DFT results

DFT-HSE06 gives V_O with 2 added H near the a-ZrO₂/a-SiO₂ interface (0.3 Å into the amorphous ZrO2 from interface 1) (remark: one site in one model; a lower structure may be missing; the passivant doesn't stay bonded at the defect; a nearby site is lower; a lower state of another sort isn't counted; an unsure charge correction; not checked against measurements) a ΔE of the passivation reaction with H₂ molecules as reference, E_F = midgap of a-ZrO₂ (ΔE < 0 exothermic) of -0.63 eV.
DFT-HSE06 gives P on Si's site with added H near the interface of HfO2/SiO2 on Si0.75Ge0.25(001) strained to Si (2.1 Å into the Si0.75Ge0.25 from interface 1, the upper (001) face of Si0.75Ge0.25 against SiO2) (remark: one site in one model; includes a wider rearrangement of the stack; not checked against measurements) an energy change upon passivation, with atoms supplied by or released as H₂ molecules and the Fermi energy at the center of the Si₀.₇₅Ge₀.₂₅ bandgap (negative when exothermic) of -0.66 eV.
DFT-HSE06 predicts that a nitrogen dangling bond with two Si neighbours and one Ga neighbour plus an added H atom, near the interface of Si₃N₄ grown on the polar faces of Al₀.₂₅Ga₀.₇₅N (1.4 Å into the amorphous Si3N4 from interface 1, the metal face, (0001), of Al0.25Ga0.75N against Si3N4) (remark: one site in one model; a lower structure may be missing; not checked against measurements) has an energy change upon passivation, with atoms supplied by or released as H₂ molecules and the Fermi energy at the center of the Al₀.₂₅Ga₀.₇₅N bandgap (negative when exothermic) of -1.47 eV.
HISS gives Mg on Ga's site with added H near the interface of Al2O3 on GaN(0001) (0.6 Å into the GaN from interface 1, the Ga face, (0001), of GaN against Al2O3) (remark: one site in one model; not checked against measurements) an energy change upon passivation, with atoms supplied by or released as H₂ molecules and the Fermi energy at the center of the GaN bandgap (negative when exothermic) of -0.66 eV.
DFT-r2SCAN predicts that N on C's site with added H near the interface of nitrided SiO2 on the polar faces of 4H-SiC (1.4 Å into the 4H-SiC from interface 1, the Si face, (0001), of 4H-SiC against nitrided SiO2) (remark: one site in one model; its depth differs with its charge; not checked against measurements) has a passivation energy E_pass vs. H₂ molecules at E_F = E_v + E_g/2 of 4H-SiC (exothermic if negative) of 0.83 eV.
HSE06+D3(BJ) predicts that a near-interface O dangling-bond defect (O bonded to two Hf) with additional H in a-HfO₂/monolayer WS₂ (1.5 Å into the amorphous HfO2 from interface 2) (remark: one site in one model; a lower structure may be missing; not checked against measurements) has an E_pass with H₂ molecules, E_F at midgap of monolayer WS₂, negative means exothermic of -1.86 eV.
DFT-r2SCAN gives an N dangling bond (backed by two Si) with added H near the interface of Si₃N₄ on the polar faces of GaN (3.4 Å into the amorphous Si3N4 from interface 2, the N face, (000-1), of GaN against Si3N4) (remark: one site in one model; a lower structure may be missing; not checked against measurements) an energy change upon passivation, with atoms supplied by or released as H₂ molecules and the Fermi energy at the center of the GaN bandgap (negative when exothermic) of -1.93 eV.
DFT-HSE06 predicts that a •In≡P2O dangling bond with an added H, near the HfO₂/InP(001) interface with In termination (1.0 Å into the InP from interface 2, the lower cation-terminated (001) face of InP against HfO2) (remark: one site in one model; a lower structure may be missing; not checked against measurements) has an energy change upon passivation, with atoms supplied by or released as H₂ molecules and the Fermi energy at the center of the InP bandgap (negative when exothermic) of 1.09 eV.
DFT-r2SCAN gives N on Si's site with added H near the interface of pseudomorphic Si0.75Ge0.25 on Si(001) (7.9 Å into the Si0.75Ge0.25 from interface 1) (remark: one site in one model; the passivant doesn't stay bonded at the defect; not checked against measurements) an energy change upon passivation, with atoms supplied by or released as H₂ molecules and the Fermi energy at the center of the Si₀.₇₅Ge₀.₂₅ bandgap (negative when exothermic) of -0.34 eV.